We ran DFT (r2SCAN) on an In atom (neighbours O at 2.10, 2.11, 2.12, 2.12 and 2.29 Å; nearest metal Ga at 3.33 Å; 2.24 Å from the defect) at an O vacancy (charge +2; the missing O was bonded to 3 In and 1 Ga; nearest metals In at 2.0 Å, In at 2.2 Å, Ga at 2.8 Å, In at 2.8 Å and In at 3.5 Å) in a-InGaZnO4 (cooling rate 270 K/ps) (remark: not checked against measurements; a learned potential made the glass; the structure isn't a minimum in HSE06; includes a lasting rearrangement of the glass; without the cell's charged background, about 0.2 eV higher per unit of positive charge; with the core hole its sign may differ) and found that its initial-state In 1s core-level shift (CLS) from the mean In binding energy in the defect-free film is 0.14 eV and its initial-state In 1s core-level shift (CLS) from the same atom's binding energy in the pristine structure is 0.47 eV.